First-principles data

Task: estimate the r²SCAN+SOC result for a freestanding sheet of TiSnSe4 (P2/m, no. 10) (2 monolayers) (remark: doubtful: it includes the strain energy of another functional's geometry).
Answer: energy of cleavage 0.0 J m-2